Calculated properties

Task: estimate the HSE06 ΔSCF result for an O atom (bonded to 3 Hf at 2.10 to 2.19 Å; 2.4 Å from the defect's centre; 2.0 Å into the amorphous HfO2 from the interface) at an O vacancy (charge +2; 3.3 Å into the amorphous HfO2 from the interface) in a stack of a-HfO2-coated a-InGaZnO4 (remark: atoms' shifts narrowly missed their lab check; one small model of the interface).
Answer: O 1s chemical shift from the average binding energy in the bulk-like region of the amorphous HfO2 in the absence of the defect 0.68 eV

Q: What does r²SCAN ΔSCF give for the Ga_Zr–Y_Zr center in monoclinic ZrO2 (charge -2, atom: O with 1 Ga at 1.91 Å, 1 Zr at 2.08 Å and 1 Y at 2.22 Å, 1.9 Å from the defect) (remark: such values missed their lab check)?
A: The O 1s binding energy shift with respect to the corresponding site in the pristine bulk is -0.74 eV, the O 1s core-level binding energy shift relative to the average over O sites in the perfect crystal is -0.97 eV, the initial-state O 1s binding-energy shift with respect to the corresponding site in the pristine crystal is -0.80 eV and the core-hole screening component of the oxygen 1s XPS chemical shift vs. the same crystallographic site in the defect-free crystal is 0.06 eV.